Calculated properties

1. amorphous InGaZnO4 generated with a cooling rate of 3 K/ps, O atom (bonded to 1 In and 2 Ga; 3.81 Å from the defect) at interstitial H (charge -1; as a hydroxyl; nearest metals Ga at 2.3 Å, Ga at 2.5 Å, In at 2.7 Å, In at 2.9 Å and Ga at 2.9 Å): r²SCAN (remark: not checked against measurements; a learned potential made the glass; it may ionize in a larger cell; metals trap two of the electrons, and in HSE06 such forms are almost never as stable as charge +1; includes a lasting rearrangement of the glass; without the cell's charged background, about 0.2 eV higher per unit of positive charge; with the core hole its sign may differ) initial-state contribution to the O 1s binding energy shift from the average over O atoms in the defect-free film 0.28 eV, O 1s binding energy shift without final-state effects, relative to the same atom in the absence of the defect 0.23 eV